Simulation summary

## polar orthorhombic (Pca21) Hf0.75Zr0.25O2 with Ge on 3.12% of the cation sites, stress-free, one quasi-random Hf23Zr8GeO64 cell, uniform polarization reversal through the tetragonal structure
r2SCAN+rVV10 results
cell volume per cation at the saddle point: 33.37 Å³
calculated energy band gap (at the transition state): 4.8 eV

## Zr₂Al₂O₇ glass, reaction Zr-O + H2 → Zr-H + H-O of one molecule with one Zr-O bond, lowest identified by screening such bonds
r2SCAN on r2SCAN+rVV10 geometries results
remark: barely checked against measurements; a learned potential made the glass; probably about 0.2 eV too low, to judge by coupled cluster on molecules; the search is unsure in glasses with a metal
saddle-point energy (isolated molecule + pristine glass taken as zero): 1.15 eV

## Mg at the fcc Cu Σ7 (111) twist GB, Cu-site substitution, solute areal density 2.58 nm⁻²
LAK + Landauer transport results
remark: the same calculation in r2SCAN missed its lab check on pure metals' clean boundaries; the solute changed the boundary's structure; may not be converged
additional specific resistance due to the solute: 0.009 fΩ m²
Sharvin-corrected specific resistance: 0.113 fΩ m²
mean electron reflection probability: 11.2 %
Landauer–Büttiker conductance per unit area: 0.9904 ×10¹⁵ S/m²

## ordered Mg₀.₂₅Zn₀.₇₅Se [P4̄3m], vanadium on the Zn site, alloy with ordered site occupancies
DD-RSH-CAM results
remark: this method missed its lab check on levels
zero-phonon line for electron capture in charge state +1: 1.86 eV
Franck–Condon shift for electron capture at charge +1: 0.53 eV
avg. phonon energy (e⁻ capture at q = +1): 26 meV
lower bound on the electron–phonon coupling strength (Huang–Rhys S) for electron capture at defect charge +1: 20.4
classical barrier for electron capture by multiphonon emission at a center of charge +1: 0.83 eV
luminescence band maximum for radiative capture of an electron by the defect with charge +1: 1.33 eV

## cubic Sc2O3 [Ia-3], N on O's site next to N on O's site, in its lowest form at each charge
HSE06 results
remark: not checked against measurements
Ω_rel for q = +2 with EF at the valence-band maximum: 6.6 Å³
defect relaxation volume in charge state +2 at EF = E_CBM: 9.2 Å³

## reaction MoCp2* + H* → Mo(Cp)* + CpH* on Mo/N-terminated β-Mo2N(001)
harmonic transition-state theory on rev-vdW-DF2 results
remark: this method missed its lab check on barriers; an adsorbate's ring lies on the surface, and has nearly left its metal; a lower path, on which other bonds change too, may exist; only an estimate, as no saddle converged
log10 of the site-normalized forward rate constant in s⁻¹ at unit coverages, 200 °C: -10.6
log10 of the site-normalized forward rate constant in s⁻¹ at unit coverages, 300 °C: -6.2
log10 of the site-normalized forward rate constant in s⁻¹ at unit coverages, 400 °C: -3.2

## acid-assisted hydrolytic rupture of the Si–Cl bond in Si(SiH₃)₃–Cl (a cluster mimicking halogen-etched silicon) by the H₃O⁺ ion in aqueous media, 1 additional explicit water molecule(s), etchant 1 mol/L, direct mechanism without adduct
r2SCAN-D4/SMD//B3LYP-D4 results
remark: this method missed its lab check; rough, as its top isn't a saddle; with so few waters the barrier may be far off
activation free energy at 25 °C (largest rise from the reactants or any earlier minimum): 120.9 kJ mol⁻¹
base-10 logarithm of the per-bond Eyring rate in s⁻¹ at 25 °C and an etchant concentration of 1 mol L⁻¹: -8.4

## transition state for the gas-phase protolysis reaction Mo(NH₂)Cl₄ + NH₃ → Mo(NH₂)₂Cl₃ + HCl, doublet pathway
ωB97X-D3(BJ) results
length of the breaking Mo–Cl bond: 3.10 Å
bond order (Mayer) of the Mo–Cl bond undergoing cleavage: 0.27
length of the breaking H–N bond: 1.59 Å
bond order (Mayer) of the H–N bond undergoing cleavage: 0.15
r_Mo–N (forming bond): 2.01 Å
BO_Mayer(Mo–N) of the forming bond: 0.92